{"formula": "Cs3MgICl4", "sg": "I4/mcm", "xc": "r2SCAN+rVV10", "magnetization M [μ_B/atom]": 0.00}
{"formula": "CdPt3O6", "sg": "Cmmm, orthorhombic", "xc": "r2SCAN", "magnetization M [μ_B/atom]": 0.00}
{"formula": "LaAlH6", "sg": "R-3m", "xc": "r2SCAN", "magnetization M [μ_B/atom]": 0.00}
{"formula": "CsPd3Hg5", "sg": "P6/mmm", "xc": "r2SCAN", "magnetization M [μ_B/atom]": 0.00}
{"formula": "NaTlBeF4", "sg": "I-4, tetragonal", "xc": "r2SCAN", "magnetization M [μ_B/atom]": 0.00}
{"formula": "K4Pt2B", "sg": "I4/mmm, tetragonal", "xc": "r2SCAN", "magnetization M [μ_B/atom]": 0.00}
{"formula": "Ca4IrAl3Si2", "sg": "Amm2, orthorhombic", "xc": "r2SCAN", "magnetization M [μ_B/atom]": 0.00}
{"formula": "LiNbO3-type magnesium metastannate", "xc": "r2SCAN+rVV10", "magnetization M [μ_B/atom]": 0.00}
{"formula": "PdGaCl5", "sg": "Pnna", "xc": "r2SCAN", "magnetization M [μ_B/atom]": 0.00}
{"formula": "Sc2AsI2", "sg": "R-3m", "xc": "optB86b-vdW", "magnetization M [μ_B/atom]": 0.00}
{"formula": "tetrataenite (FeNi)", "experiment": "Fe0.5Ni0.5 (alloy, Fm-3m): saturation moment per atom = 1.56 μB (single crystal, 300 K, disordered, volume magnetization)", "xc": "r2SCAN", "magnetization M [μ_B/atom]": 1.76}
{"formula": "Zr2Tl2N", "sg": "P-3m1, trigonal", "xc": "r2SCAN+rVV10", "magnetization M [μ_B/atom]": 0.00}
{"formula": "Zn3In2S4", "sg": "P-4m2, tetragonal", "xc": "r2SCAN+rVV10", "magnetization M [μ_B/atom]": 0.00}
{"formula": "CeTe", "sg": "Fm-3m", "xc": "PBE", "magnetization M [μ_B/atom]": 0.00}
{"formula": "Th2TlC2Te2", "sg": "C2/m", "xc": "r2SCAN+rVV10", "magnetization M [μ_B/atom]": 0.00}
{"formula": "PaAl4", "sg": "Imma, orthorhombic", "xc": "BEEF-vdW", "magnetization M [μ_B/atom]": 0.00}